Computed values

Ga7AlAs8 [F-43m], C at an interstitial site (C(i)), ordered alloy by DD-RSH-CAM (remark: a lower state may be missing; this method missed its lab check on levels) -> emission width at 300 K (hole capture at charge -1) 0.35 eV
MgAl2O4 spinel [Fd-3m], Li on Al's site by HSE -> emission width at 300 K (electron capture at charge -1) 0.78 eV
zinc-blende ZnS [F-43m], Ni on Zn's site by DD-RSH-CAM (remark: this method missed its lab check on levels) -> emission width at 300 K (hole capture at charge -1) 0.29 eV
ScAl7N8 [Cm], Sr atom occupying an Al lattice site (Sr(Al)), ordered alloy, Wyckoff position 2a, coordinated by 4 N at an average distance of 1.91 Å by DD-RSH-CAM (remark: this method missed its lab check on levels) -> emission width at 300 K (electron capture at charge 0) 0.61 eV